Compound	Space group	Case	Functional	Remark	Result
K2LiAlP2	Ibam	-	HSE06	-	hole mass (harmonic mean over directions) 1.825 m_e
Pd5 Sn1	R32, No. 155	-	HSE06	-	density of states within about 0.4 eV of the Fermi level 0.436 states/eV per atom
Au1 Cu1 Si1	F-43m, No. 216	(110) slab, 6.1-Å-thick slab	PBEsol	-	surface energy 1.07 J/m²
Cd1 Co3 O4	Pm-3m, No. 221	-	PBEsol	not the ground state	net magnetic moment 1.11 μB per atom
Cs2CaCl2I2	I4/mmm	Se substituting for I, 1 in 10	r2SCAN	-	lattice constant a 5.479 Å; lattice constant c 19.09 Å; mean distance from the doped site to its nearest neighbour 2.942 Å; change in volume per atom -0.573 %
La2 O7 Ti1 Zr1	Imma, No. 74	-	HSE06	-	computed widest gap near the Fermi level 4.713 eV; computed gap between filled and empty levels 4.713 eV
Hf3N4	C2/m	(001) surface, 10.8 Å film	HSE06	-	electron affinity 3.18 eV
Ge1 Sc2	P4/nmm, No. 129	(100) slab, 10.1-Å-thick slab	MACE-MPA-0 (machine-learned potential)	-	surface energy 1.17 J/m²
TlHfS2Cl	P21/m	-	r2SCAN	-	volume 26.6 Å³ per atom
Nb1 Se5	Cmcm, No. 63	freestanding sheet, number of layers: 1	LDA	doubtful	work function 4.42 eV
Ge1 Ta1 W1	P31m, No. 157	Ti incorporated on the Ta sublattice, 1 of 9 replaced	GAM	doubtful: it includes the strain energy of another functional's geometry	substitution energy -0.10 eV
clinopyroxene magnesium metagermanate	-	B incorporated on the Ge sublattice, 1 of 8 replaced	r2SCAN	-	computed gap between filled and empty levels 0.888 eV
Bi1 P4 S4 Sb3	P1, No. 1	-	vdW-DF-cx	doubtful: it includes the strain energy of another functional's geometry	formation energy -0.07 eV per atom
yttrium fluoroselenide	P6_3/mmc, No. 194	(10-10) slab, 10.5-Å-thick slab	r2SCAN+D3(BJ)	-	electron affinity 4.16 eV
Ag1 Cu2 Ni1	R3m, No. 160	(11-20) slab, 7.9-Å-thick slab	HSE06	-	density of states within about 0.2 eV of the Fermi level 0.280 states/eV per atom; spin polarisation near the Fermi level -7.71 %; largest spin moment on one atom 1.027 μB
Au2 In3	P-3m1, No. 164	-	SCAN+rVV10	-	formation energy -0.28 eV per atom